{"compound": "Si3N4", "space_group": "P63/m", "system": "cleavage through a sheet of interstitial H in the (10-10) plane, β-Si3N4-type structure, 4.53 H per nm² or 1 per primitive cell of the plane, neutral cell, cut between atomic planes 1.24 Å apart, with Si outermost on both sides", "method": "DFT-r2SCAN", "remark": "the guest affects this cut only indirectly; on a k-mesh that may miss the band edges", "calculated Eg with the two halves rigidly pulled apart by 0.25 Å [eV]": 2.22, "calculated Eg with the two halves rigidly pulled apart by 0.45 Å [eV]": 1.76, "calculated Eg with the two halves rigidly pulled apart by 0.65 Å [eV]": 1.37, "calculated Eg with the two halves rigidly pulled apart by 0.9 Å [eV]": 0.85}
{"compound": "P", "space_group": "Cmce", "system": "black-phosphorus-type structure, axes a < c < b, in shear on (010) along [101], other stresses relaxed", "method": "r2SCAN+rVV10", "remark": "on a k-mesh that may miss the band edges", "calculated band gap at 14% shear strain [eV]": 0.24, "calculated band gap at 15.8% shear strain [eV]": 0.26, "calculated band gap at 17.5% shear strain [eV]": 0.27}
{"compound": "hexagonal aluminum nitride (AlN)", "space_group": "P6₃mc", "system": "(101̄0) cleavage with Bi replacing N atoms at the fracture plane, wurtzite-type, 1 Bi per 4 planar primitive cells (1.62 at./nm²), electrically neutral cell, fracture through the 1.79 Å gap between atomic planes, Al and N in the outermost layer of each face", "method": "DFT-r2SCAN", "remark": "on a k-mesh that may miss the band edges", "calculated Eg with the two halves rigidly pulled apart by 0.25 Å [eV]": 2.42, "calculated Eg with the two halves rigidly pulled apart by 0.45 Å [eV]": 2.08, "calculated Eg with the two halves rigidly pulled apart by 0.65 Å [eV]": 1.72, "calculated Eg with the two halves rigidly pulled apart by 0.9 Å [eV]": 1.30, "calculated Eg with the two halves rigidly pulled apart by 1.4 Å [eV]": 0.72, "calculated Eg with the two halves rigidly pulled apart by 2.2 Å [eV]": 0.34}
{"compound": "GaN", "space_group": "P63mc", "system": "ordered alloy with In on 1 of 4 Ga sites, wurtzite structure, neutral Ga3InN4 cell of symmetry P3m1, In fills whole (0001) planes, in shear on (10-10) along [-12-10], other stresses relaxed", "method": "HSE06 on r2SCAN geometries", "remark": "on a coarse k-mesh that may miss the band edges", "HOMO–LUMO gap at the maximum r2SCAN stress (zero if the dopant introduces carriers) [eV]": 1.55}
{"compound": "tetragonal barium titanium oxide (BaTiO₃)", "space_group": "P4mm", "system": "tetragonal perovskite, uniaxial tension along [101], other stresses relaxed", "method": "DFT-r2SCAN", "remark": "in r2SCAN the structure is unstable, or nearly so, even before it's strained; on a k-mesh that may miss the band edges", "calculated band gap at 7.5% tensile strain [eV]": 3.20, "calculated band gap at 10% tensile strain [eV]": 3.40, "calculated band gap at 12.5% tensile strain [eV]": 3.54}
{"compound": "trigonal hafnium sulfide (HfS₂)", "space_group": "P3̄m1", "system": "1T, tensile strain along [21̄1̄0] with all other stresses allowed to relax", "method": "HSE06 on r2SCAN+rVV10 geometries", "remark": "past the first instability in r2SCAN+rVV10; on a coarse k-mesh that may miss the band edges", "band gap at r2SCAN+rVV10's highest stress [eV]": 0.64}
{"compound": "cubic calcium oxide (CaO)", "space_group": "Fm3̄m", "system": "cleavage along the (110) plane, cleavage across an interplanar gap of 1.69 Å, exposing Ca and O atoms on each side", "method": "DFT-r2SCAN", "remark": "on a k-mesh that may miss the band edges", "calculated Eg with the two halves rigidly pulled apart by 1.4 Å [eV]": 3.24, "calculated Eg with the two halves rigidly pulled apart by 1.9 Å [eV]": 2.67, "calculated Eg with the two halves rigidly pulled apart by 2.6 Å [eV]": 2.18, "calculated Eg with the two halves rigidly pulled apart by 3.6 Å [eV]": 1.94}
{"compound": "cubic aluminum arsenide (AlAs)", "space_group": "F4̄3m", "system": "under (111)[1̄1̄2] shear, all other stress components relaxed", "method": "HSE06 on r2SCAN geometries", "remark": "past the first instability in r2SCAN; on a coarse k-mesh that may miss the band edges", "band-gap energy at the highest point of the r2SCAN stress–strain curve [eV]": 0.00}
{"compound": "cubic strontium fluoride (SrF₂)", "space_group": "Fm3̄m", "system": "cubic fluorite phase, [111] tensile loading, zero lateral and shear stresses", "method": "DFT-r2SCAN", "remark": "on a coarse k-mesh that may miss the band edges", "band-gap energy at the highest point of the r2SCAN stress–strain curve [eV]": 7.32}
{"compound": "hexagonal zinc sulfide (ZnS)", "space_group": "P6₃mc", "system": "wurtzite, uniaxial tension along [101̄0], all other stress components relaxed", "method": "HSE06 on r2SCAN geometries", "remark": "on a coarse k-mesh that may miss the band edges", "band-gap energy at the highest point of the r2SCAN stress–strain curve [eV]": 2.55}
{"compound": "cubic cadmium sulfide (CdS)", "space_group": "F4̄3m", "system": "tensile loading in the [111] direction, uniaxial stress state", "method": "HSE06 on r2SCAN geometries", "remark": "on a coarse k-mesh that may miss the band edges", "band-gap energy at the highest point of the r2SCAN stress–strain curve [eV]": 1.29}
{"compound": "cubic SiC", "space_group": "F4̄3m", "system": "under [110] uniaxial compressive stress", "method": "DFT-r2SCAN", "remark": "on a k-mesh that may miss the band edges; past the first instability in r2SCAN", "calculated bandgap under a compressive strain of 24% [eV]": 0.00}